With r2SCAN on r2SCAN+rVV10 geometries, we obtain for a surface Zr atom (bonded to 6 O, and to N of the adsorbate; 1.2 Å below the adsorbate-free surface's top heavy atom) beside reacted trisilylamine (split into SiH3 (on O) and H6NSi2 (on Zr)) on clean m-ZrO2(-111) (adsorbate coverage of 0.75 per nm²) (remark: other products may be lower) a ground-state q_Bader(Zr) of 2.63 e and a final-state Bader charge of Zr, including the core-hole charge of 2.66 e.